First-principles data

## vacant O site near the boundary between non-crystalline Al2O3 and non-crystalline SiO2, 0.6 Å into the amorphous Al2O3 from interface 1, total charge +1, reaction: H in the O vacancy → the vacancy + H on a nearby anion
DFT (r2SCAN) results
remark: one path at one site in one model; not checked against measurements
activation energy of the forward reaction: 2.02 eV
reverse barrier: 0.27 eV
reaction energy ΔEr (EFS − EIS): 1.74 eV

## Si dangling bond (backed by three Si) with added OH near the interface of HfO2 on Si(001), interface 1 (HfO2 on the upper Si(001) face), 0.6 Å into the Si
HISS results
remark: one site in one model; the site was built around H, so may be tight; a lower structure may be missing; not checked against measurements
passivation reaction energy (negative if exothermic) exchanging atoms with O2 molecules and H2 molecules (Fermi level at mid-gap of Si): -4.14 eV
H2O passivation energy E_pass with 1/2 H2 evolved (EF = Ev + Eg/2 of Si, exothermic if negative): -1.38 eV

## amorphous phase of Si4O5N2, one CO2 molecule, single-cell bottleneck in a ring containing 8 silicon, 4 nitrogen and 4 oxygen atoms, center-to-nearest-atom distance 1.93 Å in the pristine glass, closest approach 2.29 Å between C and O
r2SCAN on r2SCAN+rVV10 geometries results
remark: not checked against measurements; a learned potential made the glass; for the intact gas, which may also react with the glass
permeation energy barrier ΔE_perm (top of the easiest pathway through the glass, with the free gas as zero): 3.13 eV
overall diffusion barrier along the optimal minimum-energy path (MEP) through the glass, referenced to the lowest-energy site: 3.11 eV

## gaseous SO2F⁺, singlet, cation of: fluorodioxosulfur
ωB97X-D3(BJ) results
stockholder (Hirshfeld) charge on S: 0.91 e
net charge on each O atom from Hirshfeld population analysis: -0.01 e
stockholder (Hirshfeld) charge on F: 0.12 e

## monoclinic (P21/c) ZrO2 with Gd on 12.5% of the cation sites and Nb on 12.5% of the cation sites, stress-free, one quasi-random Zr24Gd4Nb4O64 cell
HSE06 on r2SCAN+rVV10 geometries results
remark: not checked against measurements
energy relative to the polar orthorhombic Pca2_1 phase: -32.4 meV per formula unit

## gallium nitride (GaN) (P63mc, no. 186), interstitial H at the I2 stacking fault on (0001), defect charge of +1
PBEsol on r2SCAN geometries results
remark: not checked against measurements
minimum segregation energy over sites in the planar fault, for the side of the polar fault on which the defect has the lower energy, negative if bound to the fault: 0.015 eV
minimum segregation energy over sites near the planar fault, for the side of the polar fault on which the defect has the lower energy, negative if bound to the fault: -0.014 eV

## O-loss channel forming InI⁻ in DEA to gaseous InOI
B2GP-PLYP-D3(BJ)//ωB97X-D3(BJ) results
remark: not checked against measurements
thermochemical reaction threshold ΔE(0 K): 1.74 eV

## orthorhombic molybdenum monoboride
RPBE results
remark: not checked against measurements
AFS (sum of spin-up and spin-down): 41.9 Å⁻²
mean Fermi velocity vF: 6.46 ×10⁵ m/s
N(EF): 0.475 states/(eV atom)